First-principles data

compound	functional	remark	result
tetragonal HfO2 (100) with a C-type Dy2O3 (110) overlayer	r2SCAN+rVV10	-	work of separation (WoS) 3.25 J/m^2; shortest interfacial contact distance 2.08 angstrom; interface dipole -1.21 eV
film of Ir2Si on α-Ga2O3 (0001)	r2SCAN with HSE06 band edges	this method failed its lab check	n-type barrier height 0.47 eV; p-type barrier height 4.15 eV
GaN/In0.125Al0.25Ga0.625N heterojunction (substrate: GaN(0001))	HSE06 with spin–orbit coupling	-	conduction band step from GaN to In0.125Al0.25Ga0.625N -0.082 eV; calculated band gap E_g of GaN 3.223 eV; calculated band gap E_g of In0.125Al0.25Ga0.625N 3.202 eV
α-GaGeTe (0001) with a tetragonal MnPd (110) overlayer	r2SCAN+rVV10	this method failed a lab check: work of separation	work of separation (WoS) 0.93 J/m^2
a-SiO2/largely crystalline HfO2 with a dipole layer of mixed oxide, 75% V plus 25% Y	r²SCAN	a learned potential made the glass	V_th shift -0.318 V; thickness gain 3.408 angstrom; energy relative to the crystalline oxide, normalised per cation -0.240 eV
crystalline NbTiN2 on amorphous Al2O3 with 2 O/nm² between them	r2SCAN with HSE06 band edges	a learned potential made the glass; doubtful	p-type barrier height 3.733 eV
a-SnO2/4H-SiC	dielectric-dependent PBE0	a learned potential made the glass	calculated E_g (insulator) 2.888 eV
antifluorite Rh2P (110) with a cubic TiRu (110) overlayer	r2SCAN+rVV10	-	work of separation (WoS) 4.20 J/m^2; shortest interfacial contact distance 2.45 angstrom; contact potential -0.40 eV
Cmcm ZrSi2(001) on P63mc CdS(10-10)	r2SCAN+rVV10	-	shortest interfacial contact distance 2.41 angstrom; interface dipole -0.42 eV
cubic AlP (100) on tetragonal SrWO4 (001)	r2SCAN+rVV10 with HSE06 band edges	-	valence band step from SrWO4 to AlP 3.77 eV; conduction band step from SrWO4 to AlP 0.09 eV
cubic ZrO2 (110) with a tetragonal ZnP2 (001) overlayer	r2SCAN+rVV10	-	work of separation (WoS) 0.86 J/m^2; shortest interfacial contact distance 1.99 angstrom; interface dipole 1.47 eV
cubic SnF3 (110) with a β′-NbRu (101) overlayer	r2SCAN+rVV10	this method failed a lab check: work of separation	work of separation (WoS) 2.16 J/m^2